{"compound": "dissociation of adsorbed Ru(cyclo[C(CHCH3)CHCHCHCH]) into Ru* and cyclo[C(CHCH3)CHCHCHCH]* on Ru(0001)", "method": "harmonic transition-state theory on RPBE//rev-vdW-DF2", "remark": "the barrier may be too low, as DFT didn't follow the whole path", "lg(k_fwd/s⁻¹) at 200 °C": 7.9, "lg(k_fwd/s⁻¹) at 300 °C": 8.8, "lg(k_fwd/s⁻¹) at 400 °C": 9.4, "log10 of the backward rate constant in site⁻¹ s⁻¹ at 300 °C and unit coverages": 3.9}
{"compound": "dissociation of adsorbed SiHBr2 into adsorbed SiHBr and Br on Si/Ti-terminated C54 TiSi2(131) (a < b < c setting)", "method": "harmonic transition-state theory on rev-vdW-DF2", "remark": "this method missed its lab check on barriers", "lg(k_fwd/s⁻¹) at 200 °C": 12.3, "lg(k_fwd/s⁻¹) at 300 °C": 12.4, "lg(k_fwd/s⁻¹) at 400 °C": 12.5, "log10 of the backward rate constant in site⁻¹ s⁻¹ at 300 °C and unit coverages": 5.5}